Sr3CrS5 (space group P63/mcm) by r2SCAN, from the optical spectrum => plasma energy of the free electrons 2.79 eV
cubic TlZr3N (space group Pm-3m, cubic) by r2SCAN, from the optical spectrum => plasma energy of the free electrons 2.43 eV
hexagonal Hg5Au6 (space group P6_3/mcm, hexagonal) by r2SCAN, from the optical spectrum => plasma energy of the free electrons 4.99 eV
orthorhombic NbTiO4 (space group Cmmm, orthorhombic), wavelength: 633, thickness: 10 by PBEsol, from the optical spectrum => plasma energy of the free electrons 3.68 eV
tetragonal ThAsSe (space group P4/nmm, tetragonal) by r2SCAN, from the optical spectrum => plasma energy of the free electrons 4.95 eV
tetragonal Os2ThGe2 (space group I4/mmm, tetragonal) by r2SCAN, from the optical spectrum => plasma energy of the free electrons 4.25 eV
hexagonal TaPbS2 (space group P6_3/mmc, hexagonal) by r2SCAN, from the optical spectrum => plasma energy of the free electrons 4.70 eV
Li2PdIn (space group F-43m) by r2SCAN, from the optical spectrum => plasma energy of the free electrons 7.34 eV
hexagonal SnCu2 (space group P6_3/mmc, hexagonal) by r2SCAN, from the optical spectrum => plasma energy of the free electrons 6.63 eV
tetragonal PrSbTe (space group P4/nmm, tetragonal), wavelength: 633, thickness: 10 by r2SCAN, from the optical spectrum => plasma energy of the free electrons 4.17 eV
rhombohedral SnInNi3Se2 (space group R-3m, rhombohedral), wavelength: 633, thickness: 10 by PBEsol, from the optical spectrum => plasma energy of the free electrons 3.67 eV
orthorhombic GaPd2Mg2 (space group Immm, orthorhombic) by r2SCAN, from the optical spectrum => plasma energy of the free electrons 6.84 eV
rhombohedral TaBi6O12 (space group R-3, rhombohedral) by r2SCAN+rVV10, from the optical spectrum => plasma energy of the free electrons 1.50 eV
orthorhombic Co6Fe5Ge (space group Immm, orthorhombic) by r2SCAN, from the optical spectrum => plasma energy of the free electrons 5.19 eV
rhombohedral W4Nb (space group R-3m, rhombohedral) by r2SCAN, from the optical spectrum => plasma energy of the free electrons 6.96 eV
Au4InSb3 (space group P-6m2) by r2SCAN+rVV10, from the optical spectrum => plasma energy of the free electrons 5.83 eV